When Cs₃K₂NaP₃H₃ (R3) is calculated with PBEsol, the transverse sound velocity v_t of the polycrystalline aggregate is 1.348 km s⁻¹ and the Debye temperature Θ_D from the average sound velocity is 146.4 K.